elementary step Al(C2H5)2Cl* → Al(C2H5)2* + Cl* at the Al/Rh-terminated (110) surface of RhAl; optB88-vdW//rev-vdW-DF2 (remark: this method puts whole depositions too far uphill); reaction energy with each species adsorbed separately 0.14 eV
wurtzite GaN in P6_3mc, N-on-Ga antisite (N_Ga), charge +3, spin 1/2, about Cs symmetry, nucleus: N with 4 Ga at 1.93 to 1.96 Å, 2.98 Å from the atom with the most spin, mean of 2 alike; r2SCAN on HSE06 geometries (remark: in a test radical the isotropic part was over 25% off the all-electron value); ¹⁴N Fermi contact hyperfine constant 5.05 MHz; b(¹⁴N) in A∥ = a + 2b 2.75 MHz
gaseous SiMeCl, name: chloro(methyl)silicon; ωB97M-V without VV10//ωB97X-D3(BJ); dipole moment 1.75 D
rock salt Ga0.75Sc0.25N with Lu on 12.5% of the cation sites, stress-free, one quasi-random Ga30Sc12Lu6N48 cell; HSE06 on r2SCAN+rVV10 geometries (remark: not checked against measurements); VBM relative to wurtzite, aligned at the anions 0.67 eV; ΔE_c relative to wurtzite (anion-aligned) -0.12 eV
4H-SiC in P6_3mc, Se replacing C (Se_C), 4H phase, 1×10^20 cm^-3 neutral defects on hexagonal C sites, average over crystal directions; HSE06 (partly with r2SCAN force constants) + T-matrix and Boltzmann transport (remark: the same calculation in r2SCAN missed its lab check; from a small supercell, whose images affect the defect strongly); phonon heat conductivity at a temperature of 200 K 283 W/m·K; phonon heat conductivity at a temperature of 400 K 130 W/m·K; phonon heat conductivity at a temperature of 600 K 90.2 W/m·K
bare W(110) slab, reaction Hf(NMe2)4 → Hf(NMe2)3* + NMe2* (Hf(NMe2)4 = tetrakis(dimethylamido)hafnium) at a full inhibitor layer of thiophene (bound by thiophene → C4H4S*; 2.7 per nm²), 1.48 nm² surface unit cell, gas-phase pressure of 10 Pa; transition-state theory on rev-vdW-DF2//r2SCAN+rVV10 (remark: not checked against measurements; other bonds change too; the product can fall back, so it assumes a further step that takes 1 s; with estimated vibrations); log10 of the site-normalized net reaction rate in s⁻¹ at 150 °C, with competing channels neglected -16.4; log10 of the site-normalized net reaction rate in s⁻¹ at 250 °C, with competing channels neglected -14.6; log10 of the site-normalized net reaction rate in s⁻¹ at 350 °C, with competing channels neglected -14.2
α-Al2O3, oxygen divacancy (V_O–V_O), minimum-energy configuration at every charge state; DD-r2SCAN (remark: not checked against measurements); lowest of the three principal elastic dipole components, charge +2, Fermi level pinned to the VBM (positive = lattice dilation) -4.5 eV; intermediate principal component of the defect elastic dipole in charge state +2, Fermi energy at the valence-band maximum, positive for a defect that expands the host 1.6 eV; most positive principal value of the elastic dipole tensor for charge state +2, Fermi level pinned at the VBM (positive for an expansive defect) 16.5 eV
reaction Rh(MeCp)(chd)* + O* → Rh(MeCp)* + cyclo[CH(O)CHCH2CH2CHCH]* on Rh(211), chd: 1,3-cyclohexadiene; harmonic transition-state theory on r2SCAN+rVV10//rev-vdW-DF2 (remark: the same calculation in rev-vdW-DF2 missed its lab check on barriers; the energy of spin polarization is rev-vdW-DF2's; the barrier may be too low, as DFT didn't follow the whole path; a lower minimum lies just before the saddle; DFT didn't follow the whole path; the slab's lower magnetic state isn't used); base-10 logarithm of the per-site forward rate constant in s⁻¹ at 200 °C and unit coverages -3.7; base-10 logarithm of the per-site forward rate constant in s⁻¹ at 300 °C and unit coverages -0.9; base-10 logarithm of the per-site forward rate constant in s⁻¹ at 400 °C and unit coverages 1.2
Mo(cyclo[CCHCHCHCH])Cp adsorbed on Mo(110); rev-vdW-DF2; adsorbate net charge from Bader charge analysis -0.96 e; adsorption-induced work function shift Δφ for a surface area of 1.75 nm² per adsorbate -0.65 eV; highest-frequency harmonic mode of the adsorbate 3151 cm^-1
sodium–niobium neutral-atom pair in isolation, lowest-lying state found, measured from the free-atom dissociation limit; scalar-relativistic PBE0 (remark: not checked against measurements); interatomic potential energy U(r) at r = 0.2 Å 8526.4 eV; interatomic potential energy U(r) at r = 0.25 Å 5295.9 eV; interatomic potential energy U(r) at r = 0.3 Å 3449.0 eV; interatomic potential energy U(r) at r = 0.35 Å 2356.1 eV; interatomic potential energy U(r) at r = 0.4 Å 1680.5 eV; interatomic potential energy U(r) at r = 0.45 Å 1237.9 eV
hydrolytic cleavage of the silicon–carbon bond in SiF3-CH2SiH3 (a molecular model for SiC or SiCO) by liquid water, alternative associative route rather than the lowest found, in neat water with 3 additional explicit waters; ωB97M-V/SMD//B3LYP-D4 (remark: this method missed its lab check); activation free energy at 25 °C (largest rise from the reactants or any earlier minimum) 151.0 kJ/mol
pristine C54-TiSi2(001), reaction Hf(NMe2)4 → Hf(NMe2)3* + NMe2* (Hf(NMe2)4 = tetrakis(dimethylamido)hafnium) at a full inhibitor layer of (dimethylamino)trimethylsilane (bound by SiMe3(NMe2) → SiC3H9* + C2H6N*; 1.3 per nm²), less one molecule per cell,, 1.57 nm² surface unit cell, gas-phase pressure of 10 Pa; transition-state theory on optB88-vdW//r2SCAN+rVV10 (remark: not checked against measurements; the product can fall back, so it assumes a further step that takes 1 s; the slab has a lower form; with estimated vibrations); log10 of the site-normalized net reaction rate in s⁻¹ at 150 °C, with competing channels neglected 3.4; log10 of the site-normalized net reaction rate in s⁻¹ at 250 °C, with competing channels neglected 3.1; log10 of the site-normalized net reaction rate in s⁻¹ at 350 °C, with competing channels neglected 2.8